Calculated properties

With transition-state theory on HSE06-D3(BJ)//r2SCAN+rVV10, we obtain for the reaction [C2H5O]* + MoCl5 → Cl* + [C2H5O]MoCl4 at a full inhibitor layer of ethanol (bound by EtOH + OH* → C2H5O* + H2O; 5.6 per nm²) on Cu2O(100) with 5.6 bridging OH per nm² (a model of copper's native oxide) (1.43 nm² cell, gas at 10 Pa) (remark: not checked against measurements; from a constrained structure, not a true saddle; its electronic state is in doubt; the adsorbed precursor is ionized, so this holds only at about one per cell; with estimated vibrations) a k_B T² d ln k/dT for the reaction from the adsorbed state at 400 °C of 0.53 eV and a log10 of the first-order rate constant for reaction of the adsorbed species, in s⁻¹, at 400 °C of 9.2.
With transition-state theory on r2SCAN+rVV10, we obtain for the reaction O-H* + Mo(NMe2)4 → O-Mo(NMe2)3* + HNMe2 (Mo(NMe2)4 = tetrakis(dimethylamido)molybdenum) at a full inhibitor layer of acetic acid (bound by AcOH + OH* → C2H3O2* + H2O; 3.4 per nm²), less one molecule per cell, on a-SiO2 with an OH site density of 4.1 sites/nm² (surface cell area 1.45 nm², p = 10 Pa) (remark: not checked against measurements; from a constrained structure, not a true saddle; one patch of a glass that a learned potential made; the slab has a lower form; with estimated vibrations) a k_B T² d ln k/dT for the reaction from the adsorbed state at 250 °C of 0.16 eV, a log10 A (s⁻¹), reaction from the adsorbed state, 250 °C of 13.1, a log10 of the first-order rate constant for reaction of the adsorbed species, in s⁻¹, at 250 °C of 11.6, a log10 of the rate constant of the reverse reaction in s⁻¹ at 250 °C of 5.2 and a log10 of the reaction probability per impingement at T = 250 °C of -4.2.
With transition-state theory on rev-vdW-DF2//r2SCAN+rVV10, we obtain for the reaction [C5H7O2]* + Ru(dmbd)(CO)3 → [C5H7O2]Ru(dmbd)(CO)2* + CO (Ru(dmbd)(CO)3 = tricarbonyl(2,3-dimethylbutadiene)ruthenium) at a full inhibitor layer of acetylacetone (enol) (bound by Hacac → C5H7O2* + ½ H2; 2.7 per nm²) on clean Cu(111) (surface cell area 1.48 nm², p = 10 Pa) (remark: not checked against measurements; with estimated vibrations) a k_B T² d ln k/dT for the reaction from the adsorbed state at 250 °C of 2.03 eV, a log10 of the first-order rate constant for reaction of the adsorbed species, in s⁻¹, at 250 °C of -8.5, a log10 of the rate constant of the reverse reaction in s⁻¹ at 250 °C of 10.9 and a log10 of the reaction probability per impingement at T = 250 °C of -23.7.
Calculations on the reaction Ru(tmm)(CO)3 → C7H5O3Ru* + H* (by C-H scission; Ru(tmm)(CO)3 = tricarbonyl(trimethylenemethane)ruthenium) at a full inhibitor layer of butylphosphonic acid (bound by BuPO3H2 → PC4H10O3* + ½ H2; 5.4 per nm²), less one molecule per cell, on clean W(110) (surface cell area 1.48 nm², p = 10 Pa) with transition-state theory on rev-vdW-DF2//r2SCAN+rVV10 (remark: not checked against measurements; an unconfirmed saddle; the reference layer relaxed to a lower form; with estimated vibrations) yield a k_B T² d ln k/dT for the reaction from the adsorbed state at 250 °C of 1.82 eV, a log10 of the first-order rate constant for reaction of the adsorbed species, in s⁻¹, at 250 °C of -7.2, a log10 of the rate constant of the reverse reaction in s⁻¹ at 250 °C of 11.1 and a log10 of the reaction probability per impingement at T = 250 °C of -22.5.
Calculations on the reaction O-H* + Hf(NEtMe)4 → O-Hf(NEtMe)3* + HNEtMe (Hf(NEtMe)4 = tetrakis(ethylmethylamido)hafnium) on native cobalt oxide, modelled as wurtzite CoO(0001) with 5.7 bridging OH/nm² (surface cell area 1.40 nm², p = 10 Pa) with transition-state theory on optB88-vdW//r2SCAN+rVV10 (remark: r2SCAN+rVV10 missed its lab check on sticking probabilities; includes a rearrangement of the surface; this method nearly closes the oxide's gap) yield a k_B T² d ln k/dT for the reaction from the adsorbed state at 250 °C of 0.07 eV and a log10 of the first-order rate constant for reaction of the adsorbed species, in s⁻¹, at 250 °C of 12.9.
With transition-state theory on r2SCAN+rVV10, we obtain for the reaction HfCp(NMe2)3 → C11H22HfN3* + H* (by C-H scission; HfCp(NMe2)3 = (cyclopentadienyl)tris(dimethylamido)hafnium) at a full inhibitor layer of bis(dimethylamino)dimethylsilane (bound by SiMe2(NMe2)2 → SiC6H17N2* + ½ H2; 1.9 per nm²) on bare Ru(0001) (1.57 nm² cell, gas at 10 Pa) (remark: not checked against measurements; an unconfirmed saddle; the inhibitors move aside, over an unknown barrier; with estimated vibrations) a k_B T² d ln k/dT for the reaction from the adsorbed state at 250 °C of 0.91 eV, a log10 A (s⁻¹), reaction from the adsorbed state, 250 °C of 8.4, a log10 of the first-order rate constant for reaction of the adsorbed species, in s⁻¹, at 250 °C of -0.4, a log10 of the rate constant of the reverse reaction in s⁻¹ at 250 °C of 5.5 and a log10 of the reaction probability per impingement at T = 250 °C of -12.9.
Calculations on the reaction N-H* + LaCp3 → N-La(C5H5)2* + CpH (LaCp3 = tris(cyclopentadienyl)lanthanum) on amorphous Si3N4 with 4.3×10¹⁴ cm⁻² NH2 and 4.3×10¹⁴ cm⁻² NH (surface cell area 1.16 nm², p = 10 Pa) with transition-state theory on ωB97M-V//r2SCAN+rVV10 (remark: r2SCAN+rVV10 missed its lab check on sticking probabilities; crowded by its periodic images; its edge-sharing tetrahedra may be unusually reactive; one patch of a glass that a learned potential made; the slab has a lower form) yield a k_B T² d ln k/dT for the reaction from the adsorbed state at 250 °C of 1.06 eV, a log10 of the first-order rate constant for reaction of the adsorbed species, in s⁻¹, at 250 °C of 3.1, a log10 of the rate constant of the reverse reaction in s⁻¹ at 250 °C of 8.1 and a log10 of the reaction probability per impingement at T = 250 °C of -0.7.
With transition-state theory on optB88-vdW//r2SCAN+rVV10, we obtain for the reaction SiH2I2 → SiH2I* + I* at a full inhibitor layer of butanethiol (bound by BuSH → C4H9S* + ½ H2; 5.6 per nm²), less one molecule per cell, on clean TiN(100) surface (surface cell area 1.78 nm², p = 10 Pa) (remark: not checked against measurements; from a constrained structure, not a true saddle; the reference layer relaxed to a lower form; the top may be a constrained point on the way into the layer; with estimated vibrations) a k_B T² d ln k/dT for the reaction from the adsorbed state at 400 °C of 0.50 eV, a log10 of the first-order rate constant for reaction of the adsorbed species, in s⁻¹, at 400 °C of 8.5, a log10 of the rate constant of the reverse reaction in s⁻¹ at 400 °C of 7.8 and a log10 of the site-normalised forward rate (s⁻¹) at 400 °C, reverse step neglected of -1.3.
Calculations on the reaction [C4H10O3P]* + Ru(tmm)(CO)3 → [C4H10O3P]Ru(tmm)(CO)2* + CO (Ru(tmm)(CO)3 = tricarbonyl(trimethylenemethane)ruthenium) at a full inhibitor layer of butylphosphonic acid (bound by BuPO3H2 + OH* → PC4H10O3* + H2O; 5.4 per nm²), less one molecule per cell, on a-Al2O3 with an OH site density of 7.2 sites/nm² (surface cell area 1.11 nm², p = 10 Pa) with transition-state theory on r2SCAN+rVV10 (remark: not checked against measurements; one patch of a glass that a learned potential made; the reference layer relaxed to a lower form; the slab has a lower form; with estimated vibrations) yield a k_B T² d ln k/dT for the reaction from the adsorbed state at 250 °C of 1.65 eV, a log10 A (s⁻¹), reaction from the adsorbed state, 250 °C of 12.0, a log10 of the first-order rate constant for reaction of the adsorbed species, in s⁻¹, at 250 °C of -3.9, a log10 of the rate constant of the reverse reaction in s⁻¹ at 250 °C of 10.9, an E_a,des of the gaseous product at 250 °C (Arrhenius) of 0.32 eV and a log10 of the pre-exponential factor for product desorption in s⁻¹ at 250 °C of 15.1.
With transition-state theory on r2SCAN+rVV10, we obtain for the reaction MoCp2H2 → C10H11Mo* + H* (by C-H scission; MoCp2H2 = bis(cyclopentadienyl)dihydridomolybdenum) at a full inhibitor layer of acetylacetone (enol) (bound by Hacac → C5H7O2* + ½ H2; 3.3 per nm²), less one molecule per cell, on bare Mo(110) (1.54 nm² cell, gas at 10 Pa) (remark: not checked against measurements; the top may be a constrained point on the way into the layer; with estimated vibrations) a k_B T² d ln k/dT for the reaction from the adsorbed state at 250 °C of 1.59 eV, a log10 A (s⁻¹), reaction from the adsorbed state, 250 °C of 11.9, a log10 of the first-order rate constant for reaction of the adsorbed species, in s⁻¹, at 250 °C of -3.4, a log10 of the rate constant of the reverse reaction in s⁻¹ at 250 °C of 9.2 and a log10 of the reaction probability per impingement at T = 250 °C of -13.6.
With transition-state theory on ωB97M-V//r2SCAN+rVV10, we obtain for the reaction O-H* + Hf(MeCp)2Me2 → O-Hf(MeCp)2Me* + CH4 (Hf(MeCp)2Me2 = dimethylbis(methylcyclopentadienyl)hafnium) at a full inhibitor layer of (dimethylamino)trimethylsilane (bound by SiMe3(NMe2) + H* → SiC3H9* + C2H7N; 2.5 per nm²), less one molecule per cell, on a-HfO2 with an OH site density of 6.7 sites/nm² (surface cell area 1.19 nm², p = 10 Pa) (remark: not checked against measurements; one patch of a glass that a learned potential made; with estimated vibrations) a k_B T² d ln k/dT for the reaction from the adsorbed state at 250 °C of 1.41 eV, a log10 of the first-order rate constant for reaction of the adsorbed species, in s⁻¹, at 250 °C of -2.0 and a log10 of the reaction probability per impingement at T = 250 °C of -9.5.
With transition-state theory on rev-vdW-DF2//r2SCAN+rVV10, we obtain for the reaction O-H* + Hf(NMe2)4 → O-Hf(NMe2)3* + HNMe2 (Hf(NMe2)4 = tetrakis(dimethylamido)hafnium) at a full inhibitor layer of pyridine (bound by pyridine + H* → C5H6N*; 1.4 per nm²) on amorphous TiO2 with 4.1 OH per nm² (1.46 nm² cell, gas at 10 Pa) (remark: not checked against measurements; from a constrained structure, not a true saddle; one patch of a glass that a learned potential made; the reference layer relaxed to a lower form; with estimated vibrations) a k_B T² d ln k/dT for the reaction from the adsorbed state at 250 °C of 0.64 eV, a log10 of the first-order rate constant for reaction of the adsorbed species, in s⁻¹, at 250 °C of 6.9 and a log10 of the reaction probability per impingement at T = 250 °C of -2.9.